Within r2SCAN, V2Cu2C (vanadium copper carbide) [R-3m, No. 166] is found to have an electronic density of states near the Fermi level (within about 0.2 eV) of 0.745 states/eV per atom, a ħω_p (directional average) of 3.510 eV, an intraband plasma frequency ω_p (E ∥ ab) of 3.469 eV, a c-axis Drude plasma frequency of 3.592 eV, a mean ρ_0 × λ over crystal directions of 11.40 10⁻¹⁶ Ω m² and a resistivity–mean free path product in the basal plane of 11.21 10⁻¹⁶ Ω m². the Ta-Al compound Ta5Al [Cmmm, No. 65] was studied in HISS, where its electronic density of states near the Fermi level (within about 0.2 eV) equals 0.789 states/eV per atom. Within HISS, Zn4Si (zinc silicide) [I4/m, No. 87] (same cell size and shape as Al4Si) is found to have an electronic density of states near the Fermi level (within about 0.2 eV) of 0.266 states/eV per atom. WFe3Si2 [P4/mmm] (+1.5% uniaxial strain along [100]) was studied in mTASK, where its electronic density of states near the Fermi level (within about 0.2 eV) equals 0.364 states/eV per atom. the Ti-Ru-Al compound TiRuAl6 [P4/mmm, No. 123] was studied in PBEsol, where its electronic density of states near the Fermi level (within about 0.2 eV) equals 0.415 states/eV per atom, its modulus of rigidity (Hill average) equals 75.29 GPa, its aggregate Young's modulus Y (VRH) equals 189.3 GPa, its elastic stiffness coefficient c11 equals 216.0 GPa, its elastic stiffness coefficient c12 equals 77.21 GPa and its elastic stiffness coefficient c13 equals 97.39 GPa. the V-Ru-Ir compound V2Ru5Ir [Amm2, No. 38] was studied in BEEF-vdW, where its electronic density of states near the Fermi level (within about 0.2 eV) equals 1.395 states/eV per atom. the Mg-Sc-Cu compound Mg2ScCu [F-43m, No. 216] (same cell size and shape as Mg2ScPd) was studied in WC, where its electronic density of states near the Fermi level (within about 0.2 eV) equals 0.636 states/eV per atom and its mean carrier speed at the Fermi energy equals 3.865 10⁵ m/s. Within WC, ZrWSi (zirconium tungsten silicide) [Ima2, No. 46] is found to have an electronic density of states near the Fermi level (within about 0.2 eV) of 0.559 states/eV per atom. Within HSE06, the Ta-W-Mo compound Ta2W2Mo [I4mm, No. 107] (+1% axial strain in the [100] direction) is found to have an electronic density of states near the Fermi level (within about 0.2 eV) of 0.460 states/eV per atom, an elastic strain energy of 1.966 meV/atom and a longitudinal stress in uniaxial tension (+) or compression (−) of 3.547 GPa. Within PBEsol, YNi2Si2 (yttrium nickel silicide) [I4/mmm, No. 139] is found to have an electronic density of states near the Fermi level (within about 0.2 eV) of 0.613 states/eV per atom, a modulus of rigidity (Hill average) of 76.32 GPa, an aggregate Young's modulus Y (VRH) of 195.5 GPa, an elastic stiffness coefficient c11 of 251.1 GPa, an elastic stiffness coefficient c12 of 73.73 GPa and an elastic stiffness coefficient c13 of 112.2 GPa. Within PBEsol, W4Mo3 [R3m] is found to have an electronic density of states near the Fermi level (within about 0.2 eV) of 0.511 states/eV per atom, a modulus of rigidity (Hill average) of 146.3 GPa, an aggregate Young's modulus Y (VRH) of 378.6 GPa, an elastic stiffness coefficient c11 of 493.4 GPa, an elastic stiffness coefficient c12 of 202.9 GPa and an elastic stiffness coefficient c13 of 218.2 GPa. Within LDA (VWN), LaNb2Ru3 [P4/mmm] is found to have an electronic density of states near the Fermi level (within about 0.2 eV) of 0.688 states/eV per atom. Within PBEsol, the Ta-Rh compound TaRh [P4/mmm, No. 123] (same cell size and shape as VRh) is found to have an electronic density of states near the Fermi level (within about 0.2 eV) of 0.607 states/eV per atom and a mean carrier speed at the Fermi energy of 7.557 10⁵ m/s. Within HSE12s, LaPtZn2 [R3m] is found to have an electronic density of states near the Fermi level (within about 0.2 eV) of 0.553 states/eV per atom and a mean carrier speed at the Fermi energy of 4.793 10⁵ m/s. Within r2SCAN, the Mg-Cu-In compound MgCu2In [P4/mmm, No. 123] is found to have an electronic density of states near the Fermi level (within about 0.2 eV) of 0.256 states/eV per atom, a mean carrier speed at the Fermi energy of 10.77 10⁵ m/s, a ħω_p (directional average) of 7.865 eV, an intraband plasma frequency ω_p (E ∥ ab) of 7.496 eV, a c-axis Drude plasma frequency of 8.556 eV and a mean ρ_0 × λ over crystal directions of 10.16 10⁻¹⁶ Ω m². Within LAK, W2VSi2Ge [Cmmm, No. 65] is found to have an electronic density of states near the Fermi level (within about 0.2 eV) of 0.617 states/eV per atom.